Computed values

At the r2SCAN level, a disordered solid solution of NiFeB (I4/mcm, #140) shows an E_mix of 40.0 meV/atom, a symmetric Margules parameter W of 0.240 eV per shared site, a total spin moment per atom of 0.87 μB/atom, a calculated density of 7.81 g/cm^3 and a deviation from Vegard's law, (V − V_Vegard)/V_Vegard of 0.6 %.

At the r2SCAN level, a random alloy of ZnGeAs0.214P1.786 (I-42d) shows an E_mix of 2.3 meV/atom, a symmetric Margules parameter W of 0.048 eV per shared site, a calculated density of 4.31 g/cm^3 and a deviation from Vegard's law, (V − V_Vegard)/V_Vegard of 0.0 %.

According to r2SCAN, a random alloy of PdGe0.5Si0.5 (Pnma) has an E_mix of 4.7 meV/atom, a symmetric Margules parameter W of 0.038 eV per shared site, a calculated density of 8.42 g/cm^3 and a deviation from Vegard's law, (V − V_Vegard)/V_Vegard of 0.1 %.

According to r2SCAN, a disordered solid solution of Si0.075Zr0.925O2 (P21/c, #14) has an E_mix of 38.5 meV/atom, a symmetric Margules parameter W of 1.663 eV per shared site, a calculated density of 5.64 g/cm^3 and a deviation from Vegard's law, (V − V_Vegard)/V_Vegard of 1.4 %.

According to r2SCAN, a disordered solid solution of CoSnZr (I4/mcm, #140) has an E_mix of -182.3 meV/atom, a symmetric Margules parameter W of -1.094 eV per shared site, a calculated density of 8.19 g/cm^3 and a deviation from Vegard's law, (V − V_Vegard)/V_Vegard of -1.1 %.

According to r2SCAN, a random alloy of Cu2Zn0.667Mg0.333SiSe4 (Pmn21) has an E_mix of 1.2 meV/atom, a symmetric Margules parameter W of 0.043 eV per shared site, a calculated density of 5.07 g/cm^3 and a deviation from Vegard's law, (V − V_Vegard)/V_Vegard of 0.0 %.

According to r²SCAN+rVV10, a disordered solid solution of Mn0.75Pb0.25Se (Fm-3m, #225) has an E_mix of 57.6 meV/atom, a symmetric Margules parameter W of 0.615 eV per shared site, a calculated density of 6.47 g/cm^3 and a deviation from Vegard's law, (V − V_Vegard)/V_Vegard of 1.5 %.

According to r2SCAN, a disordered solid solution of Sr3Al2Sn1.5Si0.5 (Immm, #71) has an E_mix of 6.2 meV/atom, a symmetric Margules parameter W of 0.116 eV per shared site, a calculated density of 3.90 g/cm^3 and a deviation from Vegard's law, (V − V_Vegard)/V_Vegard of 0.1 %.

According to r2SCAN, a random alloy of La3NiRh3Ge4 (Immm) has an E_mix of 6.4 meV/atom, a symmetric Margules parameter W of 0.094 eV per shared site, a calculated density of 8.03 g/cm^3 and a deviation from Vegard's law, (V − V_Vegard)/V_Vegard of 0.0 %.

According to r2SCAN, a disordered solid solution of Ru0.031Sr0.969O (Fm-3m, #225) has an E_mix of 10.6 meV/atom, a symmetric Margules parameter W of 0.703 eV per shared site, a total spin moment per atom of 0.00 μB/atom, a calculated density of 5.12 g/cm^3 and a deviation from Vegard's law, (V − V_Vegard)/V_Vegard of -0.5 %.

At the r2SCAN level, a random alloy of Ag0.746Al0.254 (Fm-3m) shows an E_mix of -25.1 meV/atom, a symmetric Margules parameter W of -0.133 eV per shared site, a calculated density of 8.67 g/cm^3 and a deviation from Vegard's law, (V − V_Vegard)/V_Vegard of -1.2 %.

According to r²SCAN+rVV10, a disordered solid solution of Ru0.25Mo0.75S2 (R3m, #160) has an E_mix of 21.3 meV/atom, a symmetric Margules parameter W of 0.341 eV per shared site, a calculated density of 4.94 g/cm^3 and a deviation from Vegard's law, (V − V_Vegard)/V_Vegard of 0.9 %.

According to r²SCAN+rVV10, a disordered solid solution of Cu2Ge0.733Sn0.267Te3 (Imm2, #44) has an E_mix of 1.7 meV/atom, a symmetric Margules parameter W of 0.052 eV per shared site, a calculated density of 6.13 g/cm^3 and a deviation from Vegard's law, (V − V_Vegard)/V_Vegard of 0.0 %.

At the r2SCAN level, a disordered solid solution of IrMg0.75Al2.25 (P63/mmc, #194) shows an E_mix of -61.9 meV/atom, a symmetric Margules parameter W of -0.440 eV per shared site, a calculated density of 7.05 g/cm^3 and a deviation from Vegard's law, (V − V_Vegard)/V_Vegard of -0.4 %.

According to r2SCAN, a random alloy of Mo1.5Ta0.5B (I4/mcm) (remark: The cell didn't keep the structure that is given, since the atoms of one kind of site moved 0.20 Å together, so its values are those of a distorted form) has an E_mix of -23.9 meV/atom, a symmetric Margules parameter W of -0.191 eV per shared site, a calculated density of 10.86 g/cm^3 and a deviation from Vegard's law, (V − V_Vegard)/V_Vegard of 0.1 %.

According to r2SCAN, a disordered solid solution of SrGe0.25Nb0.75O3 (Pm-3m, #221) has an E_mix of 4.4 meV/atom, a symmetric Margules parameter W of 0.119 eV per shared site, a total spin moment per atom of 0.02 μB/atom, a calculated density of 5.78 g/cm^3 and a deviation from Vegard's law, (V − V_Vegard)/V_Vegard of 1.9 %.

According to r2SCAN, a disordered solid solution of Ba2Ta11Nb4O32 (R-3, #148) has an E_mix of -3.6 meV/atom, a symmetric Margules parameter W of -0.060 eV per shared site, a total spin moment per atom of 0.02 μB/atom, a calculated density of 8.33 g/cm^3 and a deviation from Vegard's law, (V − V_Vegard)/V_Vegard of 0.3 %.

According to r²SCAN+rVV10, a disordered solid solution of Ni0.5Pd0.5Te2 (P-3m1, #164) has an E_mix of 5.0 meV/atom, a symmetric Margules parameter W of 0.060 eV per shared site, a calculated density of 7.91 g/cm^3 and a deviation from Vegard's law, (V − V_Vegard)/V_Vegard of 0.4 %.

At the r2SCAN level, a disordered solid solution of IrSb1.5As1.5 (Im-3, #204) shows an E_mix of 62.3 meV/atom, a symmetric Margules parameter W of 0.332 eV per shared site, a calculated density of 9.06 g/cm^3 and a deviation from Vegard's law, (V − V_Vegard)/V_Vegard of 0.6 %.

According to r²SCAN+U, a disordered solid solution of YV0.5Ti0.5O3 (Pnma, #62) has an E_mix of -6.8 meV/atom, a symmetric Margules parameter W of -0.137 eV per shared site, a total spin moment per atom of 0.30 μB/atom, a calculated density of 5.39 g/cm^3 and a deviation from Vegard's law, (V − V_Vegard)/V_Vegard of 0.2 %.

According to r²SCAN+rVV10, a random alloy of HfSe0.333S2.667 (P21/m) has an E_mix of 3.0 meV/atom, a symmetric Margules parameter W of 0.040 eV per shared site, a calculated density of 5.79 g/cm^3 and a deviation from Vegard's law, (V − V_Vegard)/V_Vegard of 0.2 %.

At the r²SCAN+rVV10 level, a random alloy of AgInTe0.75Se1.25 (I-42d) shows an E_mix of 8.0 meV/atom, a symmetric Margules parameter W of 0.069 eV per shared site, a calculated density of 5.84 g/cm^3 and a deviation from Vegard's law, (V − V_Vegard)/V_Vegard of -0.2 %.

According to r²SCAN+rVV10, a disordered solid solution of Cu0.067Pb0.933S (Fm-3m, #225) (remark: The cell didn't keep the structure that is given, since its atoms moved up to 1.3 Å from their sites, so its values are those of a distorted form) has an E_mix of 28.8 meV/atom, a symmetric Margules parameter W of 0.926 eV per shared site, a total spin moment per atom of 0.00 μB/atom, a calculated density of 7.40 g/cm^3 and a deviation from Vegard's law, (V − V_Vegard)/V_Vegard of 2.1 %.

According to r2SCAN, a disordered solid solution of Zr5Si0.75Ga2.25 (P63/mcm, #193) has an E_mix of -6.4 meV/atom, a symmetric Margules parameter W of -0.090 eV per shared site, a total spin moment per atom of 0.05 μB/atom, a calculated density of 6.55 g/cm^3 and a deviation from Vegard's law, (V − V_Vegard)/V_Vegard of -0.2 %.